crystal & space group & system & experiment & theory & result \\
\hline
antifluorite Li$_{2}$S & - & - & - & PBEsol & mean electronic relative permittivity 3.976; long-wavelength refractive index (mean over directions) 1.994; birefringence (extraordinary less ordinary index) 0.000 \\
ZnCd$_{5}$S$_{2}$SeTe$_{3}$ & Cm, monoclinic & - & - & OFR2 & hole mass (harmonic mean over directions) 0.210 m_e; energy of mixing from Cd6S2SeTe3 and Zn6S2SeTe3 in the Cm structure 7.460 meV/atom \\
indium gallium aluminum nitride (InGa$_{2}$Al$_{5}$N$_{8}$) & Pmm2, orthorhombic & neutral Al vacancy ($\mathrm{V_{Al}}$) (site 3 of 4), 32-atom simulation cell, with respect to the elemental phases & - & r2SCAN & defect formation energy 7.30 eV \\
tantalum nitride (TaN) & I4$_{1}$md, tetragonal & (110) surface plane, 17.4 Å thick film & bulk TaN (ε, hexagonal, P-62m): band gap 0 eV (a metal, no gap) & HSE06 & calculated band gap 0.74 eV \\